1. NiAs-type scandium monotelluride in P6_3/mmc, vanadium substituting for scandium, 1/24 substitution: HSE03 M_tot per cell 2.277 μ_B, maximum local spin moment 2.719 μ_B
2. Nb2FeB2 in P4/mbm, neutral B vacancy, 30-atom cell: r2SCAN (remark: doubtful: the result may have an error that comes from the set-up or the analysis) average nearest-neighbor outward relaxation at the defect site 0.067 Å
3. hexagonal Zr5AlSn3 in P6_3/mcm: SG4 N(E) within ~0.4 eV of EF 0.648 states/eV per atom
4. cubic NbRhCoGa(110) in F-43m, 10.7 Å thick: PBEsol N(E) within ~0.2 eV of EF 0.734 states/eV per atom, spin polarization near EF 15.22 %, maximum local spin moment 1.092 μ_B
5. Ba2NbO4 in I4/mmm: MACE-MPA-0 (machine-learned potential) atomic volume 17.0 Å³ per atom
6. rhombohedral Y4AuCu2Zn in R-3m: PBEsol incompressibility 79 GPa
7. Ti8C2N3 in C2/m, neutral Ti vacancy (next to 1 C and 3 N), 26-atom cell, from the pure elements: r2SCAN formation energy 4.08 eV
8. Cs3CuF6 in P-1: r2SCAN maximum local spin moment 1.224 μ_B
9. monoclinic Cd4ZnS4Te in Cm, neutral cadmium vacancy defect (site 1 of 4), 30-atom supercell: r2SCAN calculated HOMO-LUMO energy gap ΔEHL 0.000 eV
10. Nb5VCoRh in Pmm2: LDA N(E) within ~0.4 eV of EF 1.050 states/eV per atom
11. hexagonal Nb4InC2O in P-6m2, neutral indium vacancy defect, 32-atom supercell: r2SCAN N(E) within ~0.4 eV of EF 0.381 states/eV per atom
12. tetragonal HfNbIn in I4mm: PBEsol N(E) within ~0.4 eV of EF 1.023 states/eV per atom
13. rhombohedral Eu3B2O6 in R-3c, neutral europium vacancy defect, pure-element reservoirs, 44-atom supercell: HSE06 (remark: doubtful: it includes the strain energy of another functional's geometry) formation energy 3.10 eV
14. D88 Zr5Si3, gold substituting for zirconium (8-fold site), 1/20 substitution: optB86b-vdW (remark: doubtful: it includes the strain energy of another functional's geometry) substitution energy 1.70 eV
15. monoclinic In3Au2Sb2P3 in Cm: r2SCAN heat of formation 0.04 eV per atom
16. CdI2-type silicon disulfide in P-3m1, ultrathin sheet, 1L nanosheet: HISS calculated min. direct gap 3.431 eV, directionally averaged hole effective mass (harmonic mean) 0.309 m₀